Simulation summary

ordered SrSe0.5Te0.5 (R-3m, rhombohedral); DFT-r2SCAN; calculated density: 4.640 g/cm³; average nearest-neighbor distance ⟨dNN⟩: 3.213 Å; cell parameter a: 4.583 Å; c: 22.54 Å; average Sr-site bond length (6 nearest neighbors): 3.246 Å
Sr2BN2Cl (R-3m, rhombohedral); DFT-r2SCAN; calculated density: 3.327 g/cm³; average nearest-neighbor distance ⟨dNN⟩: 2.035 Å; cell parameter a: 4.092 Å; c: 25.76 Å; average Cl-site bond length (6 nearest neighbors): 3.167 Å [experiment: Sr2BN2Cl (orthorhombic): density 3.501 g/cm³ (X-ray density)]